1. gaseous BMe2Cl, name: chlorodimethylborane: G0W0@ωB97X-D3(BJ)//ωB97X-D3(BJ) binding energy of the occupied level numbered 7 from the HOMO, degenerate sets counted once 14.9 eV, binding energy of the occupied level numbered 8 from the HOMO, degenerate sets counted once 15.2 eV, binding energy of the occupied level numbered 9 from the HOMO, degenerate sets counted once 16.3 eV
2. Ru substituting for one Si atom at a depth of 2.8 Å in Si/Ti-terminated C54-TiSi2(131), axes a < b < c, Ru relaxes off the site: rev-vdW-DF2 (remark: this method missed its lab check on pure metals) substitution energy E_sub (Ru on the Si site, elemental solid reference states) 0.84 eV, segregation energy E_seg with respect to the same type of site at a depth of 4.6 Å (negative if this site is favoured) -0.57 eV
3. interstitial-type O defect near the boundary of non-crystalline Al2O3 on non-crystalline InGaZnO4, 3.0 Å into the amorphous InGaZnO4 from interface 2, bonded to 1 In + 1 O + 1 Zn at charge 0, bonded to 1 Al + 2 In + 1 Zn at charge -2: hybrid DFT (HSE06) (remark: one site in one model; a metastable level; includes a wider rearrangement of the stack; not converged with the cell's size; its depth differs with its charge; this method missed its lab check; includes rebonding) vertical trap level ET − EV(a-InGaZnO4) for charge -1 → -2 3.02 eV, Franck-Condon relaxation energy in charge state -2 after the vertical transition from -1 1.93 eV, configuration coordinate displacement ΔQ for the -1/-2 transition 8.7 amu^½ Å
4. monoclinic hafnium dioxide, La(Hf)–Sc(Hf), charge -1, spin 1/2, about C1 symmetry, nucleus: O with 3 Hf at 2.04 to 2.13 Å, 4.88 Å from the atom with the most spin: PBEsol on HSE06 geometries (remark: this charge is never the stable one) ¹⁷O hyperfine coupling (Axx + Ayy + Azz)/3 -2.30 MHz, ¹⁷O anisotropic HFCC A_aniso (A∥ = A_iso + 2A_aniso) -4.15 MHz, electric quadrupole interaction constant eQV_zz/h of O-17 0.52 MHz, spin density integrated over the atom's Voronoi cell 0.025 electrons